DFT results

r²SCAN gives BaPdZn2Ga (Imm2) an E_form of -0.44 eV/atom.
r²SCAN+U shifted to the HSE06 gap predicts that Ba5Cr5O14 (C2/m) has a computed absorption onset energy minus bandgap of 0.14 eV, a direct optical absorption onset E_onset at 10 μm⁻¹ of 3.99 eV, a direct-transition absorption coefficient α(589 nm) of 4.0 per μm and a theoretical maximum power conversion efficiency of a 0.5 μm thick solar cell from direct absorption of 14.3 %.
r²SCAN predicts that TmNiB4 (Pbam) has a L* value of 68, an a* (CIELAB colour) of 4, a b* of 1 and a CIELAB chroma C* of 4.
r²SCAN predicts that TlSbF6 (R-3m) has a hole effective mass in the ab plane of 2.7 m0 and a m*h,∥c of 5.0 m0.
r²SCAN gives Mg3CoAl3Si2 (P-62m) a Co 3d projected DOS at the Fermi level (states/eV per Co atom) of 0.34, an Al 3p projected DOS at the Fermi level (states/eV per Al atom) of 0.15 and a Si 3p projected DOS at the Fermi level (states/eV per Si atom) of 0.43.
r²SCAN predicts that Y4N2S3 (C2/c) has a hole effective mass at 17° from the c axis of 0.95 m0, a hole effective mass at 17 degrees from the direction perpendicular to the bc plane of 2.7 m0 and a hole eff. mass (b direction) of 3.4 m0.
r²SCAN predicts that HfNiCuAl (P63mc) has a L* value of 73, an a* (CIELAB colour) of -1, a b* of -3 and a CIELAB chroma C* of 3.
r²SCAN+rVV10 predicts that Sn(OH)Br (C2/m) has a computed VBM–CBM gap of 2.36 eV.
r²SCAN+rVV10 gives Ac(NO3)(OH)2 (P21) a number of 6d electrons per actinium atom in filled states of 1.0, a normalized first moment of the occupied Ac 6d projected density of states about the VBM of -2.60 eV, a number of 5f electrons per actinium atom in filled states of 0.4, a normalized first moment of the occupied Ac 5f projected density of states about the VBM of -2.31 eV, a number of 2p electrons per nitrogen atom in filled states of 1.8 and a normalized first moment of the occupied N 2p projected density of states about the VBM of -7.81 eV.
r²SCAN gives Ra (Im-3m) a distance between nearest radium atoms of 4.55 Å.
r²SCAN predicts that Sc4In3Ge (Pmm2) has a mean Sc Bader volume of 13.4 Å³, a mean In Bader volume of 32.9 Å³ and a mean Ge Bader volume of 31.0 Å³.
r²SCAN gives Ca2Ni4Ge3 (Cmce) a reflectance at a wavelength of 450 nm of 44 %, a reflectance at a wavelength of 550 nm of 53 %, a reflectance at a wavelength of 633 nm of 58 % and a reflectance at a wavelength of 650 nm of 59 %.
r²SCAN predicts that Mg6Ag10In (P-31m) has a DOS at the Fermi level of 0.31 per eV per atom.
r²SCAN gives RhPt3Ge4 (Pm) an E_form of -0.53 eV/atom.
r²SCAN gives Tl3Ca2SbO6 (C2/m) a magnitude of CQ(Sb) of 93.5 MHz and a highest NQR transition frequency for Sb of 27.2 MHz.
r²SCAN+rVV10 gives Cs2SiAs2 (Ibam) a slope of Eg versus pressure of -20.6 meV/GPa, a computed volume deformation potential of the band gap aV of 0.41 eV, a computed hydrostatic deformation potential of the lowest direct gap (dE/d ln V) of 1.72 eV and a B of 20.1 GPa.
r²SCAN gives Ba2NiPdIn4 (Amm2) a magnitude of CQ(Pd) of 119 MHz and a highest NQR transition frequency for Pd of 35.8 MHz.
r²SCAN gives CaZrTaIr2 (I-4m2) a magnitude of CQ(Zr) of 50.3 MHz, a highest NQR transition frequency for Zr of 15.1 MHz, a principal EFG component Vzz at the Ta site of 20.6 ×10²¹ V/m², an electric field gradient asymmetry η at the tantalum nucleus of 0.00, a magnitude of CQ(Ta) of 1579 MHz and a highest NQR transition frequency for Ta of 338 MHz.
r²SCAN gives PdCu2Au (P4/mmm) a (ρλ)_max (worst transport axis) of 11.9 ×10⁻¹⁶ Ω m².
r²SCAN predicts that Pt2Ag3Zn4 (C2/m) has an E_form of -0.28 eV/atom.
r²SCAN gives Sr5Mg4In (P4/mmm) (remark: metallic, and in good metals electrons carry most of the heat) a K/G of 1.61, a longitudinal speed of sound of 3.70 km/s, a transverse wave speed cT of 2.16 km/s, a Debye-averaged speed of sound of 2.39 km/s, a Debye characteristic temperature of 215 K and a minimum lattice thermal conductivity κ_min of 0.41 W/(m·K).
r²SCAN gives Zr3AlB4 (Pmmm) an interband part of Im ε(ω) at a photon energy of 0.5 eV of 34, an interband part of Im ε(ω) at a photon energy of 0.75 eV of 33, an interband part of Im ε(ω) at a photon energy of 1 eV of 35, an interband part of Im ε(ω) at a photon energy of 1.25 eV of 27, an interband part of Im ε(ω) at a photon energy of 1.5 eV of 23 and an interband part of Im ε(ω) at a photon energy of 2 eV of 20.
r²SCAN+rVV10 gives C5H4CdN2O5 (P21/c) a number of 2p electrons per nitrogen atom in filled states of 3.7, a normalized first moment of the occupied N 2p projected density of states about the VBM of -5.15 eV, a number of 1s electrons per hydrogen atom in filled states of 0.5 and a normalized first moment of the occupied H 1s projected density of states about the VBM of -7.47 eV.
r²SCAN predicts that Ba2CaWN4 (Pmmn) has a number of 5p electrons per barium atom in filled states of 5.9, a normalized first moment of the occupied Ba 5p projected density of states about the VBM of -12.21 eV, a number of 5d electrons per tungsten atom in filled states of 3.7, a normalized first moment of the occupied W 5d projected density of states about the VBM of -3.34 eV, a number of 2p electrons per nitrogen atom in filled states of 4.4 and a normalized first moment of the occupied N 2p projected density of states about the VBM of -1.99 eV.